r2SCAN+rVV10 run on 6-cation-layer (01-11) free-standing slab of La2O3 in the hexagonal P-3m1 phase, O-rich ending with 2 added O per face as peroxide per 55 Å² cell, 2×1, hkl relative to a 3.9 Å × 3.9 Å × 6.1 Å cell (remark: not checked against measurements) finished: surface stress along the cell's 7.86 Å edge (positive if tensile) = 1.32 N/m, surface stress perpendicular to the cell's 7.86 Å edge (positive if tensile) = 0.62 N/m, magnitude of the shear surface stress along the cell's 7.86 Å edge = 0.00 N/m